First-principles data

When a HfSSe (Se-Hf-S from the bottom) on ZrS2 bilayer with both layers on AbC sites (site letters run upward, cations lowercase and anions uppercase, layers constrained to equal in-plane lattice constants) is calculated with DFT-LDA (remark: not checked against measurements), the spacing of the atomic planes bounding the van der Waals gap is 2.801 angstrom, the dipole potential step (upper vacuum relative to lower vacuum) is 86.6 mV, the rigid-layer shear mode frequency is 21.4 1/cm and the wavenumber of the rigid-layer breathing mode is 40.5 1/cm.
When a bilayer of MoSiGeN4 (N-Si-N-Mo-N-Ge-N from the bottom) on MoSi2N4 in AbBcBbA BaAcAaB stacking (site letters run upward, cations lowercase and anions uppercase, layers constrained to equal in-plane lattice constants) is calculated with rev-vdW-DF2 (remark: not checked against measurements), the spacing of the atomic planes bounding the van der Waals gap is 2.878 angstrom, the dipole potential step (upper vacuum relative to lower vacuum) is -572.3 mV, the rigid-layer shear mode frequency is 24.1 1/cm and the wavenumber of the rigid-layer breathing mode is 32.9 1/cm.
When a bilayer of BiTeCl (Cl-Bi-Te from the bottom) on BiTeCl (Te-Bi-Cl from the bottom) in AbC AbC stacking (registry given bottom first, anions in caps) is calculated with DFT-LDA (remark: not checked against measurements), the spacing of the atomic planes bounding the van der Waals gap is 2.551 angstrom, the rigid-layer shear mode frequency is 14.7 1/cm and the wavenumber of the rigid-layer breathing mode is 23.4 1/cm.
We ran optB86b-vdW on a heterobilayer of ZrSSe over SnSe2, stacked AbC AcB, with atomic planes S, Zr, Se from the bottom up in the upper layer (site letters run upward, cations lowercase and anions uppercase, layers constrained to equal in-plane lattice constants) (remark: not checked against measurements; sensitive to the choice of valence shells) and found that its spacing of the atomic planes bounding the van der Waals gap is 3.062 angstrom.
When a bilayer of H-MoSTe (S-Mo-Te from the bottom) in AbA BcB stacking (sites lettered from the bottom, anions in capitals) is calculated with rev-vdW-DF2 (remark: not checked against measurements; rough, as the gap is nearly or fully closed; sensitive to the choice of valence shells), the spacing of the atomic planes bounding the van der Waals gap is 3.145 angstrom.
When a bilayer of α-In2Se3-type Al2Se3 (fourfold side down) on α-In2Se3-type Al2Se3 (fourfold side up) in AcBbA BcCaB stacking (sites lettered from the bottom, anions in capitals) is calculated with DFT-LDA (remark: not checked against measurements), the spacing of the atomic planes bounding the van der Waals gap is 3.200 angstrom, the dipole potential step (upper vacuum relative to lower vacuum) is 7.7 mV, the rigid-layer shear mode frequency is 13.1 1/cm, the wavenumber of the rigid-layer breathing mode is 25.1 1/cm and the site-averaged interlayer electrostatic potential difference φ_upper − φ_lower is 3.2 mV.
When a bilayer of BiTeI (Te-Bi-I from the bottom) in AbC AcB stacking (registry given bottom first, anions in caps) is calculated with optB86b-vdW (remark: not checked against measurements; sensitive to the choice of valence shells), the spacing of the atomic planes bounding the van der Waals gap is 3.226 angstrom.
When a heterobilayer of antiparallel GaSe-type InS stacked on SnSe2 in the AbC AccA configuration (site letters run upward, cations lowercase and anions uppercase, layers constrained to equal in-plane lattice constants) is calculated with DFT-LDA (remark: not checked against measurements), the spacing of the atomic planes bounding the van der Waals gap is 2.875 angstrom, the dipole potential step (upper vacuum relative to lower vacuum) is 25.8 mV, the rigid-layer shear mode frequency is 15.4 1/cm and the wavenumber of the rigid-layer breathing mode is 28.6 1/cm.